LDA run on CsRbS2 in Imm2, No. 44, neutral missing Rb atom, 32-atom supercell, elemental reference states (remark: doubtful: it includes the strain energy of another functional's geometry) finished: formation energy = 2.62 eV
BEEF-vdW run on Ru2Si(010) slab in Pnma, No. 62, 4.0 Å thick film finished: work function = 4.93 eV
GGA-PBEsol run on InCrO3 in Pnma, (001) surface, 7.7 Å film (remark: not the ground state) finished: calculated band gap = 0.00 eV
HISS run on Co2IrNi, (11-20)-oriented film, ca. 8 Å thick, outermost cobalt exchanged for platinum finished: calculated band gap = 0.00 eV
HSE run on NiAs-type SeTi in P63/mmc, No. 194, Mg-on-Ti substitution, 1/18 substitution (remark: doubtful: it includes the strain energy of another functional's geometry) finished: substitution energy = 0.91 eV
GGA-PBEsol run on LaNiP2Rh in P4/nmm, No. 129 finished: formation energy = -1.17 eV per atom
M06-2X run on CuCNS in P63mc, W substituting for Cu, 1 in 8 finished: calculated gap between filled and empty levels = 3.404 eV, net spin moment of the cell = 1 μB, largest spin moment on one atom = 0.361 μB
AM05 run on Na3NbSe4 in I-43m, (001) surface, 18.4 Å film finished: electron affinity = 4.23 eV
r²SCAN run on As2AuCs4Cu in C2/m, No. 12, neutral Cu antisite on the Au site, 32 atoms per supercell finished: mean outward shift of the defect site's first shell of neighbours = -0.163 Å, largest shift of a host atom = 0.196 Å
CHGNet 0.3.0 (machine-learned potential) run on HfO6TaV(100) slab in P42nm, No. 102, 7.1 Å thick film finished: surface energy = 0.90 J/m²
r2SCAN+rVV10 run on Co2Ge4Ni2Ti3Zr in Pm, No. 6 finished: volume = 14.0 Å³ per atom
MACE-MPA-0 (machine-learned potential) run on CrIr5 in Amm2, No. 38 finished: bulk modulus = 351 GPa